{"compound": "AgGaSe4Sn", "space_group": "No. 82", "method": "DFT-HSE06", "calculated bandgap energy [eV]": 1.83, "observed": "AgGaSe4Sn (tetragonal): band gap = 1.7 eV"}
{"compound": "NaNb2Te4", "space_group": "No. 156", "method": "r2SCAN+rVV10", "crystallographic density D_x [g cm⁻³]": 6.28, "energy above the lowest-energy combination of other phases [meV atom⁻¹]": 51, "E_coh [eV/atom]": 4.16, "N(E_F) [per eV per atom]": 0.59}
{"compound": "Ba3Mn2O8", "space_group": "No. 166", "method": "DFT-HSE06", "calculated direct band gap [eV]": 3.68, "calculated E_g^SOC [eV]": 3.64}
{"compound": "AsTe", "space_group": "Fm-3m", "method": "r2SCAN+rVV10", "B_0 [GPa]": 71}
{"compound": "MoO6Sc2", "space_group": "No. 150", "method": "PBE0", "magnetic moment [Bohr magnetons per atom]": 0.00}
{"compound": "Hg2Te5Tl5", "space_group": "No. 12", "method": "DFT-r2SCAN", "ΔE_f [eV/atom]": -0.28}
{"compound": "AuI4Rb2", "space_group": "No. 55", "method": "DFT-HSE06", "calculated bandgap energy [eV]": 0.66}
{"compound": "GaO6Sr2Ta(103) surface", "space_group": "No. 87", "method": "DFT-r2SCAN", "γ_surf [J m⁻²]": 1.39}
{"compound": "Sc5MgIn3", "space_group": "P63/mcm", "method": "r2SCAN, for the best-conducting or the mean polarisation", "remark": "above a zero of ε1 at 0.71 eV that is too damped to count", "energy of the first plasmon for the polarisation of highest conductivity or averaged over polarisations [eV]": 12.96}
{"compound": "CaF2O8P2V2", "space_group": "No. 5", "method": "r2SCAN+U", "atomic volume [A^3/atom]": 12.1}
{"compound": "Be4CdTe5", "space_group": "No. 82", "system": "temperature: 900, bands: hse06, carriers: electrons, doping: 19", "method": "AMSET without the carriers' screening of phonons (r2SCAN's bands fitted to HSE06's, with spin-orbit coupling)", "thermoelectric power from AMSET for 10¹⁹ electrons/cm³ at 900 K [μV K⁻¹]": -463, "maximum n-type power factor at 900 K (AMSET) [μW/(cm K²)]": 28.0, "peak n-type thermoelectric power factor S²σ at 900 K along the most favorable axis, from AMSET [μW/(cm K²)]": 33.5, "n-type power factor anisotropy at 900 K (AMSET, best-axis peak over worst-axis value at the same doping)": 1.3, "peak dimensionless figure of merit for electron carriers at 900 K with an assumed phonon thermal conductivity κ_ph": 1.37}
{"compound": "kesterite-type Cu2SiTe4Zn", "system": "temperature: 600, bands: hse06, doping: 19", "method": "r2SCAN's bands fitted to HSE06's (with spin-orbit coupling)", "bandgap of the input band structure (HSE06 with spin-orbit coupling, negative if the bands overlap) [eV]": 1.23}
{"compound": "AsSe2", "space_group": "No. 4", "system": "temperature: 600, carriers: holes, doping: 19", "method": "r2SCAN's bands with HSE06's correction to the gap (with spin-orbit coupling)", "calculated E_g^SOC [eV]": 1.34}
{"compound": "Ca2Cu3Ga6", "space_group": "No. 189", "method": "DFT-r2SCAN", "redness minus yellowness (a* − b*)": -4.5}
{"compound": "Sr3SbBO3", "space_group": "P63/mmc", "method": "Boltzmann equation in the hybrid HSE06", "relative coherence contribution to the lattice thermal conductivity at 300 K (HSE06) [%]": 5.87, "max-to-min anisotropy ratio of the phonon thermal conductivity at 300 K from HSE06 BTE calculations": 1.02, "lattice thermal conductivity along the least conductive direction at 300 K (BTE, HSE06) [W/(m·K)]": 2.53, "mean relative phonon linewidth at 300 K (HSE06) [%]": 2.5, "HSE06-BTE ⟨κ_l⟩ at 300 K [W/(m·K)]": 2.56}
{"compound": "Tl2Se2S", "space_group": "Cmc21", "method": "r2SCAN+rVV10", "ΔE_f [eV/atom]": -0.24}